First-principles data

Crystal	Symmetry	System	Method	Remark	Result
Au3Cu3Sn2	P-6m2	-	LDA	-	computed band gap 0.00 eV
monoclinic C7Si5	Cm, #8	-	r²SCAN+rVV10	doubtful: it includes the strain energy of another functional's geometry	energy of formation 0.38 eV/atom
trigonal SiC (silicon carbide)	P3m1, #156	+3% equibiaxial strain in (10-10), other strain components zero	PET-OMAD-S (machine-learned potential)	-	energy relative to the unstrained cell 30.16 meV/atom; mean in-plane stress, positive in tension 14.70 GPa
tetragonal La2CuAl	P4/mmm, #123	uniaxial [001] strain of -0.5%	LDA	-	density of states within about 0.2 eV of the Fermi level 0.882 states/eV per atom; mean Fermi velocity 3.209 10⁵ m/s